Computed values

When nitrogen at the oxygen position (N_O) in HfSiO4 in I41/amd, tetragonal (net spin 2 μB at charge +3 and 1 μB at charge +2, in a metastable form at charge +2) is calculated with HISS (remark: one charge is never the lowest (negative U); the same atoms are lower as another defect; the spin is unsure; such values missed their lab check), the emission FWHM at 0 K for electron capture in charge state +3 is 0.64 eV.
We ran HISS on Zn on Al's site next to a vacancy of N in wurtzite AlN in P63mc (net spin 0 μB at charge +2 and 1 μB at charge +1) (remark: such values missed their lab check) and found that its emission FWHM at 0 K for electron capture in charge state +2 is 0.56 eV.
We ran DFT (r2SCAN) on the silicon-hydrogen pair (Si_N–H_i) in beta-Si3N4 (on the N site with 3 Si neighbours at a mean 1.74 Å, net spin 1 μB at charge -1 and 0 μB at charge -2, in a metastable form at charge -2) (remark: one charge is never the lowest (negative U); the pair isn't bound at some charges; such values missed their lab check) and found that its FWHM at 0 K of the luminescence from hole capture by a centre of charge -2 is 0.53 eV.
When cobalt at the lanthanum position (Co_La) in A-type La2O3 (net spin 4 μB at charge 0 and 3 μB at charge -1) is calculated with DD-r2SCAN (remark: such values missed their lab check), the emission FWHM at 0 K for electron capture in charge state 0 is 0.58 eV.
We ran DD-r2SCAN on arsenic on the boron site (As_B) in cubic BAs in F-43m, cubic (net spin 0 μB at charge +2 and 1 μB at charge +1) (remark: such values missed their lab check) and found that its emission FWHM at 0 K for electron capture in charge state +2 is 0.12 eV and its FWHM at 0 K of the luminescence from hole capture by a centre of charge +1 is 0.12 eV.
We ran DD-r2SCAN on interstitial H next to interstitial O in 4H-SiC in P63mc (net spin 1 μB at charge 0 and 0 μB at charge -1, in a metastable form at charge 0) (remark: one charge is never the lowest (negative U); such values missed their lab check) and found that its emission FWHM at 0 K for electron capture in charge state 0 is 0.64 eV.
We ran DFT (r2SCAN) on the niobium-silicon pair (Nb_Hf–Si_Hf) in monoclinic HfO2 in P21/c, monoclinic (net spin 1 μB at charge -2 and 2 μB at charge -3) (remark: may be a broken-symmetry spin state; the pair isn't bound at some charges; the host also self-traps holes; such values missed their lab check) and found that its FWHM at 0 K of the luminescence from hole capture by a centre of charge -3 is 0.47 eV.
We ran HISS on F on O's site next to Mg on Si's site in alpha-quartz SiO2 in P3221 (net spin 1 μB at charge +2 and 0 μB at charge +1) (remark: it has rearranged away from the named sites; such values missed their lab check) and found that its emission FWHM at 0 K for electron capture in charge state +2 is 0.75 eV.
We ran HISS on an aluminum vacancy (V_Al) in θ-Al2O3 in C2/m, monoclinic (on the Al site with 4 O neighbours at a mean 1.77 Å, net spin 3 μB at charge 0 and 2 μB at charge -1) (remark: the spin is unsure; such values missed their lab check) and found that its emission FWHM at 0 K for electron capture in charge state 0 is 0.88 eV.
When substitutional oxygen (O_C) in cubic diamond (C) (net spin 1 μB at charge +1 and 0 μB at charge 0) is calculated with hybrid DFT (HSE06) (remark: the spin is unsure; may be a broken-symmetry spin state; such values missed their lab check), the FWHM at 0 K of the luminescence from hole capture by a centre of charge 0 is 0.18 eV.
When the carbon-platinum pair (C_Si–Pt_Si) in Si (net spin 0 μB at charge 0 and 1 μB at charge -1) is calculated with DD-r2SCAN (remark: such values missed their lab check), the FWHM at 0 K of the luminescence from hole capture by a centre of charge -1 is 0.11 eV.
When the tin-vacancy pair (Sn_In–V_O) in bixbyite In2O3 (on the In site with 6 O neighbours at a mean 2.19 Å, net spin 0 μB at charge +3 and 1 μB at charge +2) is calculated with DD-r2SCAN (remark: one charge is never the lowest (negative U); the pair isn't bound at some charges; the host also self-traps holes; such values missed their lab check), the FWHM at 0 K of the luminescence from hole capture by a centre of charge +2 is 0.43 eV.
When the vacancy-hydrogen pair (V_Ga–H_i) in monoclinic Ga2O3 (on the Ga site with 4 O neighbours at a mean 1.84 Å, net spin 2 μB at charge 0 and 1 μB at charge -1, in a metastable form at charge 0) is calculated with hybrid DFT (HSE06) (remark: one charge is never the lowest (negative U); the spin is unsure; such values missed their lab check), the emission FWHM at 0 K for electron capture in charge state 0 is 0.65 eV.
We ran hybrid DFT (HSE06) on the sulfur-vacancy pair (S_N–V_Ga) in GaN (net spin 2 μB at charge 0 and 1 μB at charge -1) (remark: such values missed their lab check) and found that its emission FWHM at 0 K for electron capture in charge state 0 is 0.41 eV and its FWHM at 0 K of the luminescence from hole capture by a centre of charge -1 is 0.37 eV.
We ran DD-r2SCAN on rhodium at the hafnium position (Rh_Hf) in HfZrO4 in Pc, monoclinic (net spin 1 μB at charge -2 and 0 μB at charge -3, in a metastable form at charge -3) (remark: a lower electronic state was found; one vibration describes it poorly; the host also self-traps holes; such values missed their lab check) and found that its FWHM at 0 K of the luminescence from hole capture by a centre of charge -3 is 0.49 eV.
When vanadium at the zirconium position in monoclinic ZrO2 in P21/c, monoclinic (net spin 2 μB at charge -1 and 3 μB at charge -2) is calculated with hybrid DFT (HSE06) (remark: the host also self-traps holes; such values missed their lab check), the FWHM at 0 K of the luminescence from hole capture by a centre of charge -2 is 0.53 eV.
When nitrogen at the oxygen position (N_O) in cubic Y2O3 (net spin 1 μB at charge +2 and 0 μB at charge +1) is calculated with hybrid DFT (HSE06) (remark: one charge is never the lowest (negative U); the spin is unsure; such values missed their lab check), the emission FWHM at 0 K for electron capture in charge state +2 is 0.58 eV.